ZrTaCSn [P3m1], P3m1 atomic arrangement with 33% mixed pairs by MACE-MPA-0 (machine-learned potential) => Hill shear modulus 84.11 GPa, VRH-averaged elastic modulus E 215.1 GPa, maximum zone-centre phonon frequency ω_max of the modelled cell 466.3 cm^-1, energy relative to the P-3m1 ordering -9.882 meV atom⁻¹, ν_VRH 0.279, aggregate compressional wave velocity V_P 5.261 km/s
AgGaClBr₃ [P1] by GGA-PBEsol => Hill shear modulus 3.56 GPa, VRH-averaged elastic modulus E 9.08 GPa, ν_VRH 0.277, aggregate compressional wave velocity V_P 1.696 km/s, polycrystalline shear wave velocity 0.941 km/s
IrCoIn₂ [P4/mmm] by MACE-MPA-0 (machine-learned potential) => Hill shear modulus 50.99 GPa, VRH-averaged elastic modulus E 137.0 GPa, single-crystal elastic constant C11 172.3 GPa, single-crystal elastic constant C12 127.4 GPa, single-crystal elastic constant C13 131.1 GPa, single-crystal elastic constant C33 195.6 GPa
ScRh₄Ga₃ [Pmmm] by PET-OMat-S (machine-learned potential) => Hill shear modulus 59.64 GPa, VRH-averaged elastic modulus E 159.8 GPa, ν_VRH 0.340, aggregate compressional wave velocity V_P 5.099 km/s, polycrystalline shear wave velocity 2.510 km/s, elastic Debye temperature θ_D 343.3 K
wurtzite HgTe [P63mc] by PET-MAD-S 1.6 (machine-learned potential) => Hill shear modulus 13.92 GPa, VRH-averaged elastic modulus E 37.35 GPa, single-crystal elastic constant C11 59.26 GPa, single-crystal elastic constant C12 33.32 GPa, single-crystal elastic constant C13 23.89 GPa, single-crystal elastic constant C33 73.22 GPa [expt.: HgTe (F-43m): shear modulus = 14.6 GPa (290 K, Hill average from single-crystal stiffnesses), Young's modulus = 39.4 GPa (290 K, Hill average from single-crystal stiffnesses)]
Cs₂NaFeF₆ [Fm-3m] by r²SCAN => Hill shear modulus 21.46 GPa, VRH-averaged elastic modulus E 55.12 GPa, single-crystal elastic constant C11 63.09 GPa, single-crystal elastic constant C12 32.31 GPa, single-crystal elastic constant C44 26.81 GPa, highest spin magnetic moment among all atomic sites 4.176 μB
PbZn₂O₃ [Immm] by vdW-DF-cx => Hill shear modulus 55.67 GPa, VRH-averaged elastic modulus E 147.1 GPa, ν_VRH 0.321, aggregate compressional wave velocity V_P 5.002 km/s, polycrystalline shear wave velocity 2.569 km/s
Ti₃Ge [Pm-3n] by PET-OMat-S (machine-learned potential) => Hill shear modulus 46.72 GPa, VRH-averaged elastic modulus E 123.5 GPa, single-crystal elastic constant C11 192.4 GPa, single-crystal elastic constant C12 76.82 GPa, single-crystal elastic constant C44 40.52 GPa, ν_VRH 0.322
Fr₄CdP₂ [R-3m] by GGA-PBEsol => Hill shear modulus 6.10 GPa, VRH-averaged elastic modulus E 15.95 GPa, single-crystal elastic constant C11 23.23 GPa, single-crystal elastic constant C12 9.55 GPa, single-crystal elastic constant C13 6.90 GPa
MgPd₅Sn [P4/mmm] by PET-OMat-S (machine-learned potential) => Hill shear modulus 38.43 GPa, VRH-averaged elastic modulus E 104.1 GPa, single-crystal elastic constant C11 152.8 GPa, single-crystal elastic constant C12 89.34 GPa, single-crystal elastic constant C13 111.4 GPa, single-crystal elastic constant C33 144.4 GPa
Rb₄ZrTiAs₄ [I222], at the lattice parameters of Rb₄ZrTiSb₄ by GGA-PBEsol => Hill shear modulus 5.69 GPa, VRH-averaged elastic modulus E 12.51 GPa, ν_VRH 0.100, aggregate compressional wave velocity V_P 2.006 km/s, polycrystalline shear wave velocity 1.338 km/s
NiCu₉ [Cm] by MACE-MPA-0 (machine-learned potential) => Hill shear modulus 49.71 GPa, VRH-averaged elastic modulus E 132.9 GPa, ν_VRH 0.337, aggregate compressional wave velocity V_P 4.790 km/s, polycrystalline shear wave velocity 2.376 km/s, elastic Debye temperature θ_D 347.8 K
CrFe₃ [Pm-3m] by MACE-MPA-0 (machine-learned potential) => Hill shear modulus 62.01 GPa, VRH-averaged elastic modulus E 154.9 GPa, single-crystal elastic constant C11 131.0 GPa, single-crystal elastic constant C12 89.03 GPa, single-crystal elastic constant C44 123.1 GPa, ν_VRH 0.249
In2Al4As5Sb [P3m1] by GGA-PBEsol => Hill shear modulus 31.77 GPa, VRH-averaged elastic modulus E 81.57 GPa, single-crystal elastic constant C11 108.5 GPa, single-crystal elastic constant C12 44.39 GPa, single-crystal elastic constant C13 32.71 GPa
BeCd₃S₂Se₂ [R3m] by PET-MAD-S 1.6+D3(BJ) (machine-learned potential) => Hill shear modulus 18.29 GPa, VRH-averaged elastic modulus E 49.82 GPa, single-crystal elastic constant C11 81.38 GPa, single-crystal elastic constant C12 44.26 GPa, single-crystal elastic constant C13 43.84 GPa, single-crystal elastic constant C33 123.0 GPa
Ti₂IrCo [R-3m] by MACE-MPA-0 (machine-learned potential) => Hill shear modulus 34.89 GPa, VRH-averaged elastic modulus E 98.50 GPa, ν_VRH 0.412, aggregate compressional wave velocity V_P 4.816 km/s, polycrystalline shear wave velocity 1.867 km/s, elastic Debye temperature θ_D 259.1 K
BaMg₂La [Fm-3m] by SevenNet-0 (machine-learned potential) => Hill shear modulus 7.93 GPa, VRH-averaged elastic modulus E 21.35 GPa, single-crystal elastic constant C11 27.17 GPa, single-crystal elastic constant C12 21.16 GPa, single-crystal elastic constant C44 14.83 GPa, ν_VRH 0.346
ScAs3Se4Te2 [Cm] by PET-OMat-S+D3(BJ) (machine-learned potential) => Hill shear modulus 20.47 GPa, VRH-averaged elastic modulus E 51.13 GPa, ν_VRH 0.249
BiCsSe2 [R-3m] by r²SCAN => Hill shear modulus 19.35 GPa, VRH-averaged elastic modulus E 48.90 GPa, single-crystal elastic constant C11 60.73 GPa, single-crystal elastic constant C12 16.42 GPa, single-crystal elastic constant C13 23.46 GPa
Au₂Ag₆As [Immm] by PET-OMAD-S (machine-learned potential) => Hill shear modulus 29.69 GPa, VRH-averaged elastic modulus E 82.09 GPa, ν_VRH 0.383, aggregate compressional wave velocity V_P 3.579 km/s, polycrystalline shear wave velocity 1.561 km/s, elastic Debye temperature θ_D 204.5 K
RbKSnCl₆ [I-4] by r²SCAN => Hill shear modulus 5.52 GPa, VRH-averaged elastic modulus E 14.61 GPa, single-crystal elastic constant C11 25.30 GPa, single-crystal elastic constant C12 6.23 GPa, single-crystal elastic constant C13 10.80 GPa
CrTaNbN₃ [P3m1] by PET-OMat-S (machine-learned potential) => Hill shear modulus 104.2 GPa, VRH-averaged elastic modulus E 276.7 GPa, single-crystal elastic constant C11 432.0 GPa, single-crystal elastic constant C12 183.4 GPa, single-crystal elastic constant C13 218.3 GPa, single-crystal elastic constant C33 314.9 GPa
CsKCdPb [Ama2] by PET-OMat-S (machine-learned potential) => Hill shear modulus 4.91 GPa, VRH-averaged elastic modulus E 12.53 GPa, ν_VRH 0.277, aggregate compressional wave velocity V_P 1.885 km/s, polycrystalline shear wave velocity 1.047 km/s, elastic Debye temperature θ_D 97.18 K
Mo₂SSe₃ [P3m1] by GFN1-xTB (tight binding) (remark: doubtful: it relaxed to a cell whose proportions differ from the given one's by over 8%) => Hill shear modulus 21.35 GPa, VRH-averaged elastic modulus E 55.60 GPa, single-crystal elastic constant C11 131.9 GPa, single-crystal elastic constant C12 33.63 GPa, single-crystal elastic constant C13 9.80 GPa
BaPd₂Si [Pmmn] by MACE-MPA-0 (machine-learned potential) => Hill shear modulus 18.12 GPa, VRH-averaged elastic modulus E 49.12 GPa, ν_VRH 0.355, aggregate compressional wave velocity V_P 3.479 km/s, polycrystalline shear wave velocity 1.647 km/s, elastic Debye temperature θ_D 192.6 K
NaCdCl3 [R-3] by MACE-MPA-0 (machine-learned potential) => Hill shear modulus 9.12 GPa, VRH-averaged elastic modulus E 24.31 GPa, single-crystal elastic constant C11 40.47 GPa, single-crystal elastic constant C12 20.66 GPa, single-crystal elastic constant C13 16.44 GPa, single-crystal elastic constant C33 32.25 GPa
Ge₂SnO₄ [C2/m] by MACE-MPA-0 (machine-learned potential) => Hill shear modulus 19.61 GPa, VRH-averaged elastic modulus E 52.90 GPa, ν_VRH 0.349, aggregate compressional wave velocity V_P 4.013 km/s, polycrystalline shear wave velocity 1.933 km/s, elastic Debye temperature θ_D 263.4 K
MnCo2B4 [Immm] by MACE-MPA-0 (machine-learned potential) => Hill shear modulus 150.6 GPa, VRH-averaged elastic modulus E 378.8 GPa, ν_VRH 0.258, aggregate compressional wave velocity V_P 8.187 km/s, polycrystalline shear wave velocity 4.678 km/s, elastic Debye temperature θ_D 792.4 K
Co₄NiCu [P-6] by PET-OMat-S (machine-learned potential) => Hill shear modulus 83.21 GPa, VRH-averaged elastic modulus E 217.8 GPa, single-crystal elastic constant C11 309.0 GPa, single-crystal elastic constant C12 149.2 GPa, single-crystal elastic constant C13 108.2 GPa, single-crystal elastic constant C33 357.2 GPa
MgCd₂HgS₄ [P3m1], at the lattice parameters of MgCd₂HgSe₄ by r²SCAN => Hill shear modulus 19.34 GPa, VRH-averaged elastic modulus E 48.19 GPa, single-crystal elastic constant C11 59.29 GPa, single-crystal elastic constant C12 20.95 GPa, single-crystal elastic constant C13 14.79 GPa
YAlTa₂O₈ [P2] by SevenNet-0 (machine-learned potential) => Hill shear modulus 42.22 GPa, VRH-averaged elastic modulus E 117.0 GPa, ν_VRH 0.386, aggregate compressional wave velocity V_P 5.669 km/s, polycrystalline shear wave velocity 2.443 km/s, elastic Debye temperature θ_D 360.5 K
Ta₂IrAl₃ [P6₃/mmc] by PET-MAD-S 1.6 (machine-learned potential) => Hill shear modulus 99.12 GPa, VRH-averaged elastic modulus E 248.0 GPa, single-crystal elastic constant C11 299.6 GPa, single-crystal elastic constant C12 111.1 GPa, single-crystal elastic constant C13 86.19 GPa, single-crystal elastic constant C33 328.9 GPa